{"compound": "CsRb3Au2HCl", "space_group": "Pm", "method": "PET-OMat-S (machine-learned potential)", "volume [Å³/atom]": 40.4}
{"compound": "Ba2AgAs", "space_group": "R-3m", "method": "HSE06 hybrid DFT", "formation energy [eV/atom]": -0.81}
{"compound": "Al3In3P2Sb4", "space_group": "P3m1, trigonal", "method": "DFT-LDA", "volume [Å³/atom]": 28.0}
{"compound": "SbAlF6", "space_group": "R-3", "method": "HSE06 hybrid DFT", "bulk modulus [GPa]": 15}
{"compound": "Ti6N", "space_group": "P-31m", "method": "DFT-LDA", "density of states within about 0.2 eV of the Fermi level [states/eV per atom]": 0.927}
{"compound": "RuRh4Al5 intermetallic", "space_group": "P4/mmm, tetragonal", "method": "HSEsol", "density of states within about 0.2 eV of the Fermi level [states/eV per atom]": 0.152}
{"compound": "titanium gallium carbide (Ti3GaC)", "space_group": "Cmcm, orthorhombic", "method": "r2SCAN meta-GGA", "density of states within about 0.4 eV of the Fermi level [states/eV per atom]": 0.614}
{"compound": "LiSe3S5", "space_group": "P1, triclinic", "method": "BEEF-vdW", "remark": "doubtful: this method may have relaxed the cell to another structure than the given one", "volume [Å³/atom]": 25.1}
{"compound": "strontium titanium antimonide (SrTiSb)", "space_group": "I4/mmm, tetragonal", "method": "MACE-MPA-0 (machine-learned potential)", "shear modulus (Hill average) [GPa]": 26.37, "Young's modulus (Hill average) [GPa]": 64.63, "elastic constant C11 [GPa]": 75.97, "elastic constant C12 [GPa]": 34.80, "elastic constant C13 [GPa]": 24.25, "elastic constant C33 [GPa]": 48.12}
{"compound": "InSr2NaI2Br4", "space_group": "P1, triclinic", "system": "at 1 GPa", "method": "r2SCAN meta-GGA", "lowest optical phonon at the zone centre (negative if imaginary) [cm⁻¹]": 28.04, "mean electronic relative permittivity": 3.381, "long-wavelength refractive index (mean over directions)": 1.839}
{"compound": "Sc2ZrTiAu8", "space_group": "I4/mmm", "method": "DFT (PBEsol)", "density of states within about 0.4 eV of the Fermi level [states/eV per atom]": 0.425, "spin polarisation near the Fermi level [%]": 11.86, "shear modulus (Hill average) [GPa]": 50.59, "Young's modulus (Hill average) [GPa]": 136.9, "elastic constant C11 [GPa]": 280.3, "elastic constant C12 [GPa]": 57.71}
{"compound": "Mg2ScCu intermetallic", "space_group": "I4/mmm, tetragonal", "method": "DFT (PBEsol)", "remark": "without LO-TO splitting", "highest zone-center phonon [cm-1]": 261}
{"compound": "SbInS3", "space_group": "P2_1/m, monoclinic", "method": "vdW-DF-cx", "remark": "doubtful: it includes the strain energy of another functional's geometry", "formation energy [eV/atom]": -0.51}
{"compound": "Ag4S3O3", "space_group": "P1, triclinic", "system": "under biaxial strain of -2% in the (100) plane", "method": "r2SCAN meta-GGA", "remark": "without LO-TO splitting", "highest zone-center phonon [cm-1]": 529}
{"compound": "ZrNi4Zn intermetallic", "space_group": "F-43m, cubic", "method": "PBEsol+DMFT", "largest lasting moment of a d shell in the paramagnet [μB]": 0.072, "largest instantaneous moment of a d shell [μB]": 1.003, "mass enhancement of the quasiparticles": 1.388}
{"compound": "SnSi6C", "space_group": "P-42m, tetragonal", "method": "MACE-MPA-0 (machine-learned potential)", "volume [Å³/atom]": 18.8}
{"compound": "barium scandium silver oxide (Ba2ScAgO4)", "space_group": "P4/mmm, tetragonal", "method": "MACE-MPA-0+D3(BJ) (machine-learned potential)", "elastic constant C44 [GPa]": 9.16, "Poisson's ratio (Hill average)": 0.346}
{"compound": "ordered AlAs0.5Sb0.5", "space_group": "I-42d, tetragonal", "system": "under biaxial strain of +2.4% in the (001) plane", "method": "DFT (PBEsol)", "volume [Å³/atom]": 26.5}
{"compound": "TiPtAl intermetallic", "space_group": "P6_3/mmc, hexagonal", "system": "+1.2% uniaxial deformation along [11-20]", "method": "PET-MAD-S 1.6 (machine-learned potential)", "remark": "without LO-TO splitting", "highest zone-center phonon [cm-1]": 335}
{"compound": "B82-AlZr2", "method": "DFT (PBEsol)", "volume [Å³/atom]": 20.0}
{"compound": "Zr2CuAl2 intermetallic", "space_group": "P4/mbm, tetragonal", "method": "DFT-LDA", "remark": "doubtful: it includes the strain energy of another functional's geometry", "formation energy [eV/atom]": -0.36}
{"compound": "TiS (titanium(II) sulfide)", "space_group": "P-6m2, hexagonal", "method": "AM05", "remark": "doubtful: it includes the strain energy of another functional's geometry", "formation energy [eV/atom]": -1.56, "experiment": "TiS (hexagonal, P63/mmc): formation enthalpy -269 kJ/mol, or -1.39 eV/atom (298 K)"}
{"compound": "ordered In0.25Al0.75N", "space_group": "P3m1, trigonal", "system": "under biaxial strain of +2.4% in the (0001) plane", "method": "WC", "energy relative to the unstrained cell [meV/atom]": 14.78, "mean in-plane stress, positive in tension [GPa]": 8.017}
{"compound": "hafnium ruthenium silicide (HfRu2Si2)", "space_group": "I4/mmm, tetragonal", "method": "HSE12s+SOC", "calculated band gap [eV]": 0.00}
{"compound": "Ge2Sn", "space_group": "Imm2, orthorhombic", "method": "r2SCAN meta-GGA", "volume [Å³/atom]": 26.7}
{"compound": "scandium silver gallium sulfide (ScAg2GaS4)", "space_group": "I-4, tetragonal", "method": "HSE12s", "elastic Debye temperature [K]": 231.1}
{"compound": "indium gallium aluminum nitride (In2GaAl2N5)", "space_group": "R3m, rhombohedral", "system": "-1% uniaxial deformation along [1-100]", "method": "r2SCAN meta-GGA", "lattice constant a [Å]": 3.254, "lattice constant c [Å]": 40.75, "density [g/cm³]": 5.604, "mean distance to the nearest neighbour [Å]": 1.945, "shortest distance from Ga to its first shell of neighbours [Å]": 1.950, "longest distance from Ga to its first shell of neighbours [Å]": 1.992}
{"compound": "barium lanthanum zinc selenide (BaLa2ZnSe5)", "space_group": "I4/mcm, tetragonal", "system": "lattice fixed to that of BaLa2ZnS5", "method": "DFT (PBEsol)", "calculated smallest direct gap [eV]": 0.594}
{"compound": "MnNi2Ga", "space_group": "Fm-3m", "method": "HSE12s", "magnetic moment [μB/atom]": 1.51, "experiment": "saturation moment per atom 1.04 μB (L21, spontaneous magnetisation at 4.2 or 5 K)"}
{"compound": "LaPd2Ga", "space_group": "R-3m", "method": "AM05", "formation energy [eV/atom]": -0.81}
{"compound": "InGeO3", "space_group": "P-31m, trigonal", "method": "r2SCAN meta-GGA", "electron effective mass [m_e]": 0.25}
{"compound": "ordered Sc0.75In0.25N", "space_group": "Pmmm, orthorhombic", "method": "PBEsol on HSE06 bands+SOC", "electron mobility at 300 K (mean over directions) [cm²/(V s)]": 380.7, "electron mobility at 300 K (in the strained plane, on average) [cm²/(V s)]": 519.7, "electron mobility at 300 K (normal to the strained plane) [cm²/(V s)]": 102.7, "hole mobility at 300 K (mean over directions) [cm²/(V s)]": 153.0, "hole mobility at 300 K (in the strained plane, on average) [cm²/(V s)]": 130.8}